First-principles data

We ran r²SCAN on an O atom (bonded to 1 In, 1 Ga and 2 Zn; 2.73 Å from the defect) at an O vacancy holding two H (charge 0; as two H on metals; the missing O was bonded to 3 In and 1 Zn; nearest metals Zn at 1.9 Å, In at 2.2 Å, In at 2.2 Å, In at 2.3 Å and Ga at 3.1 Å) in non-crystalline InGaZnO$_{4}$ formed by cooling at 3 kelvin per picosecond (remark: such values missed their lab check; a learned potential made the glass) and found that its nuclear quadrupole coupling constant C_Q of ¹⁷O is -3.02 MHz and its EFG asymmetry parameter η is 0.40.